Calculated properties

W3ReSe7Te [Pm], P dopant on a Se site (P_Se) (site 1 of 7), x_P = 7.14% | r2SCAN+D3(BJ) | density of states within about 0.4 eV of the Fermi level: 0.185 states/eV per atom